- rutile SnO2 in P42/mnm, Ga on Sn's site next to N on O's site, charge -1, spin 1/2, about C2v symmetry, nucleus: Sn with 6 O at 2.04 to 2.07 Å, 4.76 Å from the atom with the most spin: DD-PBE0 on HSE06 geometries (remark: the isotropic part lacks core polarization) a_iso(¹¹⁹Sn) 27.9 MHz, A_dip(¹¹⁹Sn) (A∥ = A_iso + 2A_dip) 0.72 MHz